Calculated properties

Calculations on PrPt2 (111) deposited on Ru (0001) with r2SCAN+rVV10 yield a work per unit area to separate the interface into two free surfaces of 3.66 J/m2, a shortest interatomic distance across the interface of 2.70 Å and a ΔΦ (PrPt2 relative to Ru) of -1.10 eV. Calculations on V3S (110) deposited on InSb (110) with r2SCAN+rVV10 (remark: this method failed a lab check: work of separation) yield a work per unit area to separate the interface into two free surfaces of 1.47 J/m2.